Compound  Symmetry  Functional  Bulk modulus [GPa]
orthorhombic ordered PbGe0.25Sn0.75  Amm2  DFT-PBEsol  36